DFT results

Ge3Si3N8 (P-6) by PBE => calculated smallest direct gap 3.006 eV